Simulation summary

Lithium on the magnesium site in Cu1 Ga1 Mg2 Se4 in I-42m (in the growth that favours it most) was studied in r2SCAN with HSE06 band edges (remark: further charges may be stable), where its formation energy with Fermi level at valence band top (charge 0) equals 0.77 eV and its formation energy with Fermi level at valence band top (charge -1) equals 1.26 eV.